Calculated properties

crystal, system, method, remark, initial-state O 1s binding-energy shift (relative to its element's mean in the defect-free film) [eV], initial-state O 1s binding-energy shift (relative to the same atom without the defect) [eV]
a-InGaZnO4 obtained at a quenching rate of 270 K ps⁻¹, "O atom (bonded to 1 In and 2 Ga; 3.28 Å from the defect) at interstitial H (charge +1; as a hydroxyl; nearest metals Ga at 2.4 Å, Ga at 2.6 Å, In at 2.7 Å, In at 2.8 Å and Ga at 2.9 Å)", DFT (r2SCAN), "not checked against measurements; a learned potential made the glass; without the cell's charged background, about 0.2 eV higher per unit of positive charge; with the core hole its sign may differ", -0.13, 0.10